PBE0-D3(BJ)//ωB97X-D3(BJ) run on gas-phase ion-pair formation e⁻ + SnMe(NH2)2 → Sn(NH2)2⁺ + CH3⁻ + e⁻ (remark: not checked against measurements) finished: minimum energy thermochemically required for the reaction at 0 K = 9.33 eV